[rev-vdW-DF2] dissociation of adsorbed Si2H6 into 2 adsorbed SiH3 on the Si-terminated TaSi2(10-12) surface precovered with 9.2 Cl per nm², in-plane cell area 1.53 nm² (remark: this method missed its lab check on clean surfaces' barriers; the surface itself rearranges; the layer rearranges into a higher form than its reference, and a lower one may exist; the layer has a lower arrangement that the search missed; counts from the reactant's rearranged layer; the top may be too high, as its layer is in a higher form than the reactant's; may include a further rebuilding of the surface; the layer is metastable; only an estimate, as no saddle converged): reverse E_a relative to isolated adsorbed products = 1.48 eV
[RPBE//rev-vdW-DF2] the reaction CH3OH* → CH2OH* + H* on Rh(111) precovered with 11.9 O per nm², 1.01 nm² cell (remark: the layer rearranges into a higher form than its reference, and a lower one may exist; the barrier may be too high, as the path starts above the reactants' lowest state): reverse E_a relative to isolated adsorbed products = 0.28 eV
[RPBE//rev-vdW-DF2] reaction CH* → C* + H* on Ni-terminated δ-Ni2Si(100) (axes b < a < c) precovered with 13.4 Si per nm², in-plane cell area 1.05 nm² (remark: the surface itself rearranges): reverse E_a relative to isolated adsorbed products = 1.43 eV
[RPBE//rev-vdW-DF2] bond-breaking step HCOOH* → CHOH* + O* on iodine-precovered molybdenum (110), 5.3 I nm⁻², in-plane cell area 1.12 nm²: reverse E_a relative to isolated adsorbed products = 1.01 eV, difference in gas-referenced transition-state energy between the covered and clean surfaces (covered − clean) = 0.79 eV